DFT results

the gas-phase reaction NiHCl → Ni + HCl was studied in r2SCAN-D4//PBE0-D3(BJ) (remark: not checked against measurements; the saddle lies below the separated products; the program warned about an electronic state), where its enthalpy of activation at 298 K (one step) equals 156.1 kJ mol⁻¹.